DFT results

PBEsol predicts that a (11$\bar{2}$0) slab of ZnSnBi$_2$ (R3m, No. 160) (4.6 Å thick film) has an electron affinity of 4.12 eV.